Computed values

We ran HSE06, on the structure from r2SCANh on ordered CaSiAs1.5P0.5 (#5) and found that its optical dielectric constant ε_∞ calculated with HSE06 is 8.90.
We ran Boltzmann equation in r2SCAN on Al2ZnGeN4 (#121) and found that its proportion of κ_L due to wave-like phonon tunnelling at 300 K (Boltzmann equation, r2SCAN) is 0.23 %, its κ_L anisotropy (max/min) at 300 K from the r²SCAN phonon BTE is 1.11, its minimum over directions of the lattice thermal conductivity κ_l at 300 K from r2SCAN Boltzmann transport is 73.56 W/(m·K), its mean relative phonon linewidth at 300 K (BTE, r2SCAN) is 0.43 % and its average lattice thermal conductivity at 300 K from the Boltzmann transport equation with r2SCAN is 79.04 W/(m·K).
We ran r2SCAN on TcCr2S4 (#12) (remark: the magnetic order is undecided) and found that its largest site-resolved magnetic moment is 2.66 μB, its J_s is 0.00 T and its energy of the lowest non-ferromagnetic order relative to the ferromagnetic state is -1 meV per magnetic atom.
When Ba2TiO4 (P21/c) is calculated with HSE06, the calculated band-gap energy is 5.76 eV.